Calculated properties

According to PBE0-D3(BJ) on r²SCAN+rVV10 geometries, the reaction Si-C + NH3 → Si-NH2 + H-C of one molecule with one Si-C bond in amorphous SiOCN with 11% H (modelled as Si40O40N18C10H14) (at one 1.86 Å bond picked as typical, with the attacked Si bonded to 2 O, 1 N and 1 C, and the leaving C to 2 H and 2 Si at angles of 109°, 110° and 112° to the bond) (remark: barely checked against measurements; the glass is a bond-switching model; probably about 0.2 eV too low, to judge by coupled cluster on molecules) has a transition-state energy (relative to the free gas and the empty glass) of 1.98 eV and an activation barrier (from the molecule's lowest state beside the bond) of 2.56 eV.
At the ωB97M-V//PBE0-D3(BJ) level, the gas-phase reaction AsMe2(SiMe3) → AsMe2 + SiMe3 shows a bond dissociation enthalpy at 298 K of 277.7 kJ/mol, a Gibbs energy of reaction at 298 K and 1 bar of 225 kJ/mol, a Gibbs energy of reaction at 500 K and 1 bar of 189 kJ/mol and a Gibbs energy of reaction at 700 K and 1 bar of 153 kJ/mol.
According to LAK + Landauer transport, C at the Σ5 [001] symmetric tilt grain boundary with (310) boundary plane in fcc Cu (interstitial, 2.47 solute atoms/nm²) (remark: the same calculation in r2SCAN missed its lab check on pure metals' clean boundaries) has a specific resistance added to the clean boundary's of 0.349 fΩ m², a specific resistance of 0.506 fΩ m², a mean electron reflection probability of 36.6 % and a Landauer conductance per area of 0.7235 ×10¹⁵ S/m².
According to PBEsol on HSE06 geometries, the Os_Ga defect in InGaZnO4 (space group P2/m) (Ga and Zn ordered in rows, charge +2, spin 1/2, about Cs symmetry, nucleus: O with 1 Ga at 1.93 Å, 2 Zn at 2.05 Å and 1 Os at 2.06 Å, 2.06 Å from the atom with the most spin) has an isotropic ¹⁷O hyperfine coupling a of 4.90 MHz, an axial ¹⁷O hyperfine coupling b (A∥ = a + 2b) of -3.30 MHz, a quadrupole coupling eQVzz/h of ¹⁷O of -1.97 MHz and a net spin on the atom (in its Voronoi cell) of 0.024 electrons.
At the r²SCAN+rVV10 level, dicarbonyl(methylcyclopentadienyl)(nitrosyl)molybdenum adsorbed on amorphous Si3N4 surface with 4.3 NH2 nm⁻² and 4.3 NH nm⁻² (supercell area of 1.16 nm²) (remark: not checked against measurements; one patch of a glass that a learned potential made; the slab has a lower form) shows a molecular adsorption energy (negative if bound) of -0.87 eV.
At the r2SCAN meta-GGA level, an O atom (bonded to 3 In; to 4 In without the defect; 3.52 Å from the defect) at interstitial H (charge -1; as H on metal; nearest metals In at 1.9 Å, In at 2.0 Å, Ga at 3.0 Å, In at 3.1 Å and In at 3.4 Å) in amorphous In-Ga oxide (In:Ga = 3:1) (remark: not checked against measurements; a learned potential made the glass; usually not the lowest form at this charge; includes a lasting rearrangement of the glass; without the cell's charged background, about 0.2 eV higher per unit of positive charge; with the core hole its sign may differ) shows an initial-state O 1s binding-energy shift (relative to its element's mean in the defect-free film) of -0.07 eV and an initial-state O 1s binding-energy shift (relative to the same atom without the defect) of 0.12 eV.
At the PBE0-D3(BJ)//ωB97X-D3(BJ) level, the vapor-phase ligand-transfer reaction Ir(acac)(CO)2 + SiCl4 → IrCl(CO)2 + SiCl3OC(CH3)(CHC(CH3)(O)) (acac: acetylacetonate) (remark: not checked against measurements) shows a transition-state enthalpy at 298 K (relative to the separated reactants, singlet path, step 1 of 2) of 92.1 kJ/mol.
At the r²SCAN+rVV10 level, a (001)-oriented SrRuO3/P4mm-PbTiO3/SrRuO3 heterostructure with RuO2-terminated electrodes under short-circuit boundary conditions (17 cation planes thick, ending in PbO, cubic perovskite SrRuO3 strained to fit the film, abrupt single-domain model, at the interface that the polarization points toward) (remark: not checked against measurements) shows a distance from the film's outermost cations to the electrode's first plane of 1.71 Å, a buckling of the electrode's first plane of 0.12 Å, a Bader charge of the nearer half of the electrode of -2.90 e/nm², a mean Bader charge of the film's outermost O of -1.16 e and a greatest height of the film's O beyond its outermost cations of -0.32 Å.
According to r²SCAN+rVV10//rev-vdW-DF2, the reaction Sc(cyclo[CCHCHCHCH])Cp2* → ScCp2* + cyclo[CCHCHCHCH]* on Al/Sc-terminated Al3Sc(111) (remark: the same calculation in rev-vdW-DF2 missed its lab check; the surface itself rearranges) has an activation barrier from the adsorbed reactant of 0.76 eV.
At the ωB97M-V//ωB97X-D3(BJ) level, the gas-phase dissociative ionization e⁻ + GaFCl2 → GaCl2 + F⁺ + 2 e⁻ (remark: not checked against measurements) shows a thermochemical threshold energy at 0 K of 22.57 eV.
At the r²SCAN + Boltzmann transport with a constant mean free path level, C14 Laves phase Li2Ca (space group P63/mmc) (r2SCAN-relaxed structure) (remark: this method missed its lab check; a component's sign depends on the scattering that is assumed; the bands' parts of the mean Hall coefficient nearly cancel, so unequal scattering could change even its sign) shows an ordinary weak-field Hall coefficient at 295 K (negative if electron-like) (field along a) of 0.373 ×10⁻¹⁰ m³/C, an ordinary weak-field Hall coefficient at 295 K (negative if electron-like) (field along c) of -1.81 ×10⁻¹⁰ m³/C and an ordinary weak-field Hall coefficient at 295 K (negative if electron-like) (averaged over directions) of -0.356 ×10⁻¹⁰ m³/C.
At the transition-state theory with Eckart tunneling on r²SCAN-D4//ωB97X-D3(BJ) level, CuCl + CH3CH2I → Cu(C2H5)ClI (gas phase, oxidative addition) (remark: the same calculation in ωB97M-V missed its lab check on rates; a lower saddle may exist; needs a change of spin, so may be far slower; may be far slower at low pressure; the pair may be trapped as a complex; a path in another spin may be far faster; backside and radical paths weren't searched) shows a log10 of the rate constant in cm³ molecule⁻¹ s⁻¹ (100 °C, triplet path, high-pressure limit) of -27.6, a log10 of the rate constant in cm³ molecule⁻¹ s⁻¹ (200 °C, triplet path, high-pressure limit) of -24.4, a log10 of the rate constant in cm³ molecule⁻¹ s⁻¹ (300 °C, triplet path, high-pressure limit) of -22.3 and a log10 of the rate constant in cm³ molecule⁻¹ s⁻¹ (400 °C, triplet path, high-pressure limit) of -20.8.
At the r²SCAN+rVV10 level, the etch step PF3(g) → F (on 1 Ga) + PF2 (on 1 Ga and 1 N) (PF3 breaking its P-F bond) on clean (10-10) facet of GaN (in-plane cell area of 0.99 nm²) (remark: not checked against measurements; the path starts from an adduct; the saddle covers only a later part of the step) shows an activation barrier (from the adsorbed state) of 0.02 eV, a transition-state energy (relative to the separated reactants) of -0.77 eV and an overall barrier (largest rise from any state to a later one) of 0.02 eV.
According to RPBE//rev-vdW-DF2, the reaction Co(CH2CHCH2)(CO)3(g) → Co(s) + 1/2 C2H4(g) + C2H2(g) + 3 CO(g) + 1/2 H2(g) (remark: this method missed its lab check, putting depositions too far uphill) has an electronic reaction energy of 4.28 eV, a reaction free energy with each gas at 1 bar (200 °C) of 1.16 eV, a reaction free energy with each gas at 1 bar (300 °C) of 0.59 eV and a reaction free energy with each gas at 1 bar (400 °C) of 0.02 eV.
At the r²SCAN+rVV10//rev-vdW-DF2 level, incoming N atom adsorbed on Mo(110) with 7.1 NH per nm² already on the surface (A = 1.12 nm²) (remark: the same calculation in rev-vdW-DF2 missed its lab check on clean surfaces; the layer has a lower arrangement that the search missed; the search may have missed a lower arrangement of the layer) shows a formation energy (against NH3(g) and H2(g)) of -0.75 eV and a change in adsorption energy from the clean surface (positive if weaker) of 0.20 eV.
According to r2SCAN meta-GGA, substitutional Ir on the Ti site in amorphous TiN (site average) (remark: not checked against measurements; a learned potential made the glass) has a substitution energy (against bulk Ir and bulk Ti) of 3.46 eV.
At the LAK on r²SCAN geometries level, Si (Fd-3m) with Al on 0.463% of the Si sites (2.3×10²⁰ cm⁻³) (periodic array of neutral dopants, at the undoped r2SCAN lattice, no spin-orbit coupling) (remark: not checked against measurements) shows a number of free holes per dopant of 1.
At the ωB97M-V//ωB97X-D3(BJ) level, gaseous Ga(NEt2)2 (name: bis(diethylamido)gallium) shows a N 2p share of the orbital emptied by vertical ionization of 30 %, a Ga 4s share of the orbital emptied by vertical ionization of 28 %, a Ga 4p share of the orbital emptied by vertical ionization of 24 %, a H 1s share of the orbital emptied by vertical ionization of 6 %, a C 2p share of the orbital emptied by vertical ionization of 5 % and a share of the orbital emptied by vertical ionization that lies outside the free atoms' occupied shells of 4 %.
At the r2SCAN meta-GGA level, InGaZnO4 (R3m) with Lu on 25% of the Ga sites (3.1×10²¹ cm⁻³) (crystal with Ga and Zn in separate layers, periodic array of neutral dopants, at the undoped r2SCAN lattice, no spin-orbit coupling) (remark: not checked against measurements) shows a band velocity relative to the undoped band's (corrected for the array's band folding, conduction band, at the level that one electron per dopant would reach) of 1.04, a spectral weight kept by the unfolded band (conduction band, at the level that one electron per dopant would reach) of 91 %, a share of the band on Lu (conduction band, at the level that one electron per dopant would reach) of 1.9 % and a share of the band on the replaced atom before doping (conduction band, at the level that one electron per dopant would reach) of 4.3 %.
According to rev-vdW-DF2, dissociation of adsorbed CCCC into 2 adsorbed C2 on the Al/Ni-terminated NiAl(110) surface (remark: not checked against measurements) has a reaction energy (each species adsorbed separately) of -0.64 eV.
According to r²SCAN-D4//ωB97X-D3(BJ), the gas-phase oxidative addition Ni(PF3)3 + HI → NiHI(PF3)3 (remark: the same calculation in ωB97M-V missed its lab check on activation energies) has a transition-state enthalpy at 298 K (relative to the separated reactants, singlet path, step 2 of 2) of -86.7 kJ/mol.
At the ωB97X-D3(BJ) level, gaseous GeF4⁻ (doublet, anion of: germanium tetrafluoride) shows a zero-point energy of 0.209 eV, a lowest harmonic wavenumber of 145 cm-1 and a highest harmonic wavenumber of 637 cm-1.
According to r2SCAN meta-GGA, an In atom (bonded to 5 O; 3.46 Å from the defect) at an O vacancy holding one H (charge +1; as H on metal; the missing O was bonded to 3 In and 1 Zn; nearest metals Zn at 1.8 Å, In at 2.2 Å, In at 2.3 Å, In at 2.5 Å and In at 3.6 Å) in amorphous In-Ga-Zn oxide (In:Ga:Zn = 5:1:3) (remark: not checked against measurements; a learned potential made the glass; without the cell's charged background, about 0.2 eV higher per unit of positive charge; with the core hole its sign may differ) has an initial-state In 1s binding-energy shift (relative to its element's mean in the defect-free film) of -0.38 eV and an initial-state In 1s binding-energy shift (relative to the same atom without the defect) of -0.05 eV.
According to r²SCAN on r²SCAN+rVV10 geometries, intact adsorbed acetic acid on pristine RuAl (110) facet (surface concentration Γ = 1.00 nm⁻²) has a work function with the adsorbate of 4.08 eV.